DFT results

r2SCAN on r2SCAN+rVV10 geometries gives a surface Mo atom (bonded to O and 10 Mo, and to 2 C of the adsorbate; 1.1 Å below the adsorbate-free surface's top heavy atom) beside intact adsorbed C2H4 on Mo(110), with half a layer of O in threefold hollows (2×1) (coverage 0.89 per nm²) (remark: a bond of the surface opens) a Mo Bader charge (ground state) of 0.65 e and a Bader charge of Mo with the core hole (hole charge included) of 0.18 e.